Computed values

- CeNi2Ge2 (I4/mmm): r2SCAN mean Bader charge (Ce) 1.54 e, mean Bader charge (Ni) -0.33 e, mean Bader charge (Ge) -0.44 e
- monoclinic IrSiS (P21/c): r2SCAN mean Bader charge (Ir) -1.05 e, mean Bader charge (Si) 1.85 e, mean Bader charge (S) -0.80 e
- Ni2Zn3 (R-3m): r2SCAN mean Bader charge (Ni) -0.28 e, mean Bader charge (Zn) 0.18 e
- hexagonal GeNbS2 (P63/mmc): r2SCAN mean Bader charge (Ge) 0.36 e, mean Bader charge (Nb) 1.55 e, mean Bader charge (S) -0.96 e
- monoclinic LiInCl4 (lithium indium chloride) (C2/m): r²SCAN+rVV10 mean Bader charge (Li) 0.91 e, mean Bader charge (In) 1.73 e, mean Bader charge (Cl) -0.66 e
- rhombohedral La-Y-Cu-Al compound La2YCu2Al7 (R-3m): r2SCAN mean Bader charge (La) 1.06 e, mean Bader charge (Y) 1.63 e, mean Bader charge (Cu) -1.94 e, mean Bader charge (Al) 0.02 e
- monoclinic Rb3Ag2SrF9 (rubidium silver strontium fluoride) (C2/m): r2SCAN mean Bader charge (Rb) 0.91 e, mean Bader charge (Ag) 1.23 e, mean Bader charge (Sr) 1.69 e, mean Bader charge (F) -0.77 e
- cubic Sr2MnFeO6 (strontium manganese iron oxide) (Fm-3m): r²SCAN+U mean Bader charge (Sr) 1.63 e, mean Bader charge (Mn) 1.97 e, mean Bader charge (Fe) 1.97 e, mean Bader charge (O) -1.20 e
- hexagonal BaYZn2Ge2 (barium yttrium zinc germanide) (P63/mmc): r2SCAN mean Bader charge (Ba) 1.19 e, mean Bader charge (Y) 1.70 e, mean Bader charge (Zn) -0.26 e, mean Bader charge (Ge) -1.18 e
- orthorhombic Sr2BiInSe5 (strontium bismuth indium selenide) (Cmc21): r²SCAN+rVV10 mean Bader charge (Sr) 1.54 e, mean Bader charge (Bi) 1.14 e, mean Bader charge (In) 1.08 e, mean Bader charge (Se) -1.06 e
- tetragonal Ca-Zn-Al compound CaZn9Al2 (I41/amd): r2SCAN mean Bader charge (Ca) 1.40 e, mean Bader charge (Zn) -0.35 e, mean Bader charge (Al) 0.86 e
- monoclinic La3AgC (lanthanum silver carbide) (C2/m): r2SCAN mean Bader charge (La) 1.07 e, mean Bader charge (Ag) -1.22 e, mean Bader charge (C) -1.98 e
- orthorhombic TaSe3 (tantalum triselenide) (Pmmn): r²SCAN+rVV10 mean Bader charge (Ta) 1.80 e, mean Bader charge (Se) -0.60 e
- rhombohedral PbMn3(BO3)4 (R32): r²SCAN+U mean Bader charge (Pb) 1.53 e, mean Bader charge (Mn) 1.96 e, mean Bader charge (B) 2.42 e, mean Bader charge (O) -1.42 e
- monoclinic Zn2Cr2O7 (zinc chromium oxide) (C2/c): r²SCAN+U mean Bader charge (Zn) 1.43 e, mean Bader charge (Cr) 2.14 e, mean Bader charge (O) -1.02 e
- hexagonal Sc-Co-Sn compound ScCo6Sn6 (P6/mmm): r2SCAN mean Bader charge (Sc) 1.46 e, mean Bader charge (Co) -0.21 e, mean Bader charge (Sn) -0.03 e